Computed values

Y2Hf2O5Se2 (I4/mmm, #139), N atom occupying an O lattice site (N_{O}), 8g site at (0, 0.5, 0.1) by DD-RSH-CAM (remark: further charges may be stable) -> (-/0) level relative to the valence band maximum 0.29 eV, (-/0) level's depth below the conduction band minimum 3.32 eV
Sc11Nb3O24 (P1, #1), H in an interstitial position (H_{i}) by r2SCAN with HSE06 band edges -> (-/+) level relative to the valence band maximum 3.67 eV, (-/+) level's depth below the conduction band minimum 1.13 eV
BaAgScSe3 (P21/m, #11), Sc vacancy (V_{Sc}) by HSE (remark: further charges may be stable) -> (3-/2-) level relative to the valence band maximum 0.71 eV, (3-/2-) level's depth below the conduction band minimum 0.70 eV
skippenite (Bi2TeSe2) (R-3m), Se on Te's site by HSE -> (0/2+) level relative to the valence band maximum 0.18 eV, (0/2+) level's depth below the conduction band minimum 1.02 eV